CsFeSe2 (Immm, orthorhombic), point defect Va_Se× (2-fold site), 32-atom supercell by LDA → DOS within ~0.4 eV of EF 0.715 states/eV per atom, net magnetic moment of the simulation cell (spin only) 24.5 Bohr magnetons, maximum local spin moment 3.045 Bohr magnetons
hexagonal Laves phase Cr2Ta by optB88-vdW → DOS within ~0.4 eV of EF 0.989 states/eV per atom